Simulation summary

Crystal; Symmetry; System; Method; Remark; Direction-averaged hole mass m_h (harmonic mean) [m_e]
Sr2GeO4; Fddd, no. 70; uniaxially strained by -0.8% along [100]; DFT (PBEsol); doubtful; 1.756